r²SCAN+rVV10 run on hydroxylated m-ZrO₂(-111) at a bridging OH coverage of 4.5 nm⁻², Mo atom (bonded to 2 O and 2 Cl, and to 2 O of the surface) of intact adsorbed MoO2Cl2, coverage = 0.75/nm2 (remark: a bond of the surface opens) finished: length of the shortest molybdenum–oxygen bond = 1.70 Å, longest Mo-O bond distance = 1.75 Å, length of the shortest molybdenum–chlorine bond = 2.29 Å, longest Mo-Cl bond distance = 2.57 Å, shortest Mo–O bond length to the surface = 2.00 Å, longest Mo–O(surf) bond length = 2.19 Å
r²SCAN+rVV10 run on (110) surface of molybdenum with a 2×1 superstructure of oxygen in threefold hollows at half-monolayer coverage, surface Mo atom (bonded to 2 O and 10 Mo, and to O and C of the adsorbate; 1.1 Å below the adsorbate-free surface's top heavy atom) beside reacted tricarbonyl(2,3-dimethylbutadiene)ruthenium (split into C8H10O2Ru (on Mo and O) and CO (on Mo)), coverage = 0.89/nm2 (remark: other products may be lower) finished: length of the shortest molybdenum–oxygen bond = 2.05 Å, longest Mo-O bond distance = 2.07 Å, min. Mo-Mo bond distance = 2.62 Å, largest bond length d(Mo–Mo) = 3.20 Å, surface–adsorbate Mo–O bond length = 2.27 Å, surface–adsorbate Mo–C bond length = 2.55 Å
r²SCAN+rVV10 run on OH-terminated α-cristobalite SiO₂(101) bearing 4.9 single Si–OH groups per square nanometer, Mo atom (in Cl3H2MoO2; bonded to 2 O and 3 Cl, and to O of the surface) of the adsorbed product of the step O-MoOCl3* + H2O → O-MoCl3(OH)2* (earlier: MoOCl4 binds at O-H and loses Cl as HCl), coverage = 0.61/nm2 (remark: the product may have lower forms) finished: length of the shortest molybdenum–oxygen bond = 1.84 Å, longest Mo-O bond distance = 1.85 Å, length of the shortest molybdenum–chlorine bond = 2.31 Å, longest Mo-Cl bond distance = 2.42 Å, adsorbate–surface Mo–O bond length = 1.84 Å, z − z(top heavy atom of the adsorbate-free surface) = 1.8 Å
r²SCAN+rVV10 run on clean AlN(10-10) slab, Mo atom (bonded to 2 O and 2 Cl, and to N of the surface) of intact adsorbed MoO2Cl2, coverage = 1.08/nm2 (remark: partly dissociated, with a bond stretched by over 18%; at best metastable, as a reacted form is lower) finished: length of the shortest molybdenum–oxygen bond = 1.67 Å, longest Mo-O bond distance = 1.78 Å, length of the shortest molybdenum–chlorine bond = 2.27 Å, longest Mo-Cl bond distance = 2.80 Å, adsorbate–surface Mo–N bond length = 1.94 Å, z − z(top heavy atom of the adsorbate-free surface) = 2.0 Å